According to r2SCAN, SmPdHg (P-62m) has a shear modulus G of 26.9 GPa, a tensile modulus of 73.7 GPa, a Poisson's ratio ν of 0.37, a mass density of 11.4 g/cc, a B of 92.3 GPa and a universal anisotropy index A^U of 0.24.

At the r2SCAN+rVV10 level, CrTiSe<sub>4</sub> (P2/m) shows a shear modulus G of 22.2 GPa, a tensile modulus of 56.6 GPa, a Poisson's ratio ν of 0.28, a mass density of 5.45 g/cc, a B of 37.6 GPa and a universal anisotropy index A^U of 2.0.

According to r2SCAN, PdS (P4<sub>2</sub>/mmc) has a shear modulus G of 21.3 GPa, a tensile modulus of 60.0 GPa, a Poisson's ratio ν of 0.41, a mass density of 6.10 g/cc, a B of 103 GPa and a universal anisotropy index A^U of 4.3. Measurements on PdS (P42/m) find a density of 6.6 g/cm³ (298 K).

According to r2SCAN, cubic antiperovskite Li<sub>3</sub>OBr has a shear modulus G of 40.1 GPa, a tensile modulus of 96.1 GPa, a Poisson's ratio ν of 0.20, a mass density of 3.14 g/cc, a B of 53.3 GPa and a universal anisotropy index A^U of 0.34.

According to r2SCAN+rVV10, C<sub>5</sub>H<sub>6</sub>N<sub>2</sub>OS (P2<sub>1</sub>/c) has a shear modulus G of 7.1 GPa, a tensile modulus of 18.6 GPa, a Poisson's ratio ν of 0.32, a mass density of 1.59 g/cc, a B of 14.6 GPa and a universal anisotropy index A^U of 6.2.

According to r2SCAN, Remeika phase La<sub>3</sub>Co<sub>4</sub>Sn<sub>13</sub> has a shear modulus G of 48.5 GPa, a tensile modulus of 122 GPa, a Poisson's ratio ν of 0.26, a mass density of 8.14 g/cc, a B of 85.4 GPa and a universal anisotropy index A^U of 0.01.

At the r2SCAN level, Hf<sub>4</sub>IrAg (P4/mmm) shows a shear modulus G of 59.1 GPa, a tensile modulus of 156 GPa, a Poisson's ratio ν of 0.32, a mass density of 14.3 g/cc, a B of 142 GPa and a universal anisotropy index A^U of 0.68.

According to r2SCAN, HfTiIr6 (P4/mmm) has a shear modulus G of 174 GPa, a tensile modulus of 440 GPa, a Poisson's ratio ν of 0.26, a mass density of 19.3 g/cc, a B of 309 GPa and a universal anisotropy index A^U of 0.62.

At the r2SCAN level, AuVS2 (P63/mmc) shows a shear modulus G of 50.7 GPa, a tensile modulus of 127 GPa, a Poisson's ratio ν of 0.25, a mass density of 7.55 g/cc, a B of 68.3 GPa and a universal anisotropy index A^U of 2.2.

According to r2SCAN+rVV10, CaSn<sub>2</sub>F<sub>6</sub> (P-1) has a shear modulus G of 16.7 GPa, a tensile modulus of 41.8 GPa, a Poisson's ratio ν of 0.25, a mass density of 4.52 g/cc, a B of 27.6 GPa and a universal anisotropy index A^U of 0.97.

According to r2SCAN, ordered Ta<sub>0.5</sub>Nb<sub>2.5</sub>Sn (P-4m2) has a shear modulus G of 44.0 GPa, a tensile modulus of 122 GPa, a Poisson's ratio ν of 0.38, a mass density of 9.84 g/cc, a B of 175 GPa and a universal anisotropy index A^U of 1.2.

At the r2SCAN level, AgAu<sub>6</sub>Bi (P4/mmm) shows a shear modulus G of 10.4 GPa, a tensile modulus of 30.4 GPa, a Poisson's ratio ν of 0.46, a mass density of 16.4 g/cc, a B of 121 GPa and a universal anisotropy index A^U of 1.2.

According to r2SCAN, Hf2ZrGeO8 (I-42m) has a shear modulus G of 44.8 GPa, a tensile modulus of 126 GPa, a Poisson's ratio ν of 0.41, a mass density of 8.26 g/cc, a B of 221 GPa and a universal anisotropy index A^U of 10.

At the r2SCAN+U level, CoPt<sub>2</sub>O<sub>6</sub> (P-31m) shows a shear modulus G of 71.1 GPa, a tensile modulus of 186 GPa, a Poisson's ratio ν of 0.31, a mass density of 9.38 g/cc, a B of 151 GPa and a universal anisotropy index A^U of 1.0.

According to r2SCAN, MnCoRuGe (F-43m) has a shear modulus G of 91.8 GPa, a tensile modulus of 238 GPa, a Poisson's ratio ν of 0.30, a mass density of 9.36 g/cc, a B of 196 GPa and a universal anisotropy index A^U of 0.70.

At the r2SCAN level, SrCu<sub>2</sub>Se<sub>2</sub> (Pnma) shows a shear modulus G of 27.1 GPa, a tensile modulus of 71.6 GPa, a Poisson's ratio ν of 0.32, a mass density of 6.06 g/cc, a B of 66.7 GPa and a universal anisotropy index A^U of 0.36.

At the r2SCAN level, Ca<sub>2</sub>Rh<sub>4</sub>GeAs<sub>3</sub> (P-4m2) shows a shear modulus G of 45.2 GPa, a tensile modulus of 121 GPa, a Poisson's ratio ν of 0.34, a mass density of 7.39 g/cc, a B of 129 GPa and a universal anisotropy index A^U of 0.08.

According to r2SCAN, Ba2IrPtSn4 (Amm2) has a shear modulus G of 25.9 GPa, a tensile modulus of 68.1 GPa, a Poisson's ratio ν of 0.32, a mass density of 8.69 g/cc, a B of 59.0 GPa and a universal anisotropy index A^U of 1.2.

At the r2SCAN level, Zr<sub>10</sub>BSb<sub>6</sub> (P-31m) shows a shear modulus G of 62.8 GPa, a tensile modulus of 161 GPa, a Poisson's ratio ν of 0.28, a mass density of 7.63 g/cc, a B of 121 GPa and a universal anisotropy index A^U of 0.54.

According to r2SCAN, Zr<sub>3</sub>FeRh<sub>2</sub> (P4/mmm) has a shear modulus G of 43.8 GPa, a tensile modulus of 120 GPa, a Poisson's ratio ν of 0.37, a mass density of 8.57 g/cc, a B of 153 GPa and a universal anisotropy index A^U of 0.15.

At the r2SCAN level, LiPdAlF<sub>6</sub> (P-31c) shows a shear modulus G of 43.0 GPa, a tensile modulus of 111 GPa, a Poisson's ratio ν of 0.30, a mass density of 4.32 g/cc, a B of 90.6 GPa and a universal anisotropy index A^U of 1.1.

At the r2SCAN level, Y<sub>2</sub>Ir<sub>3</sub>Zn (R-3m) shows a shear modulus G of 62.9 GPa, a tensile modulus of 168 GPa, a Poisson's ratio ν of 0.34, a mass density of 12.8 g/cc, a B of 173 GPa and a universal anisotropy index A^U of 0.66.

At the r2SCAN+rVV10 level, AgB2AsO6 (C2/c) shows a shear modulus G of 24.4 GPa, a tensile modulus of 62.0 GPa, a Poisson's ratio ν of 0.27, a mass density of 4.28 g/cc, a B of 39.5 GPa and a universal anisotropy index A^U of 1.8.

According to r2SCAN, Ca<sub>2</sub>Ag<sub>2</sub>In (P4/mbm) has a shear modulus G of 16.6 GPa, a tensile modulus of 44.4 GPa, a Poisson's ratio ν of 0.34, a mass density of 5.43 g/cc, a B of 45.0 GPa and a universal anisotropy index A^U of 1.5.

At the r2SCAN level, Co<sub>2</sub>FeGa (P4/mmm) shows a shear modulus G of 101 GPa, a tensile modulus of 260 GPa, a Poisson's ratio ν of 0.28, a mass density of 8.80 g/cc, a B of 197 GPa and a universal anisotropy index A^U of 1.1.

According to r2SCAN, HfTiPdAg (P4mm) has a shear modulus G of 62.2 GPa, a tensile modulus of 161 GPa, a Poisson's ratio ν of 0.29, a mass density of 10.5 g/cc, a B of 130 GPa and a universal anisotropy index A^U of 0.94.

At the r2SCAN level, MgNb<sub>4</sub>S<sub>8</sub> (P6<sub>3</sub>/mmc) shows a shear modulus G of 44.8 GPa, a tensile modulus of 110 GPa, a Poisson's ratio ν of 0.22, a mass density of 4.31 g/cc, a B of 59.3 GPa and a universal anisotropy index A^U of 1.4.

According to r2SCAN+rVV10, C29H33BNO2P (P1) has a shear modulus G of 3.4 GPa, a tensile modulus of 9.3 GPa, a Poisson's ratio ν of 0.36, a mass density of 1.26 g/cc, a B of 10.8 GPa and a universal anisotropy index A^U of 3.3.

At the r2SCAN level, SmCoSb<sub>2</sub> (P4/nmm) shows a shear modulus G of 42.7 GPa, a tensile modulus of 108 GPa, a Poisson's ratio ν of 0.26, a mass density of 8.16 g/cc, a B of 75.5 GPa and a universal anisotropy index A^U of 0.06.

According to r2SCAN, Ca<sub>5</sub>Si<sub>4</sub> (C2/m) has a shear modulus G of 34.6 GPa, a tensile modulus of 83.8 GPa, a Poisson's ratio ν of 0.21, a mass density of 2.31 g/cc, a B of 46.7 GPa and a universal anisotropy index A^U of 0.90.

At the r2SCAN+rVV10 level, Ba<sub>2</sub>InSbTe<sub>5</sub> (Pnma) shows a shear modulus G of 17.0 GPa, a tensile modulus of 43.5 GPa, a Poisson's ratio ν of 0.28, a mass density of 5.86 g/cc, a B of 32.5 GPa and a universal anisotropy index A^U of 0.89. Experiment gives Ba2InSbTe5 (orthorhombic) a density of 6 g/cm³ (153 K, calculated from X-ray cell).

At the r2SCAN level, LaPd<sub>3</sub>Ge (I4mm) shows a shear modulus G of 34.5 GPa, a tensile modulus of 94.5 GPa, a Poisson's ratio ν of 0.37, a mass density of 9.15 g/cc, a B of 120 GPa and a universal anisotropy index A^U of 0.18.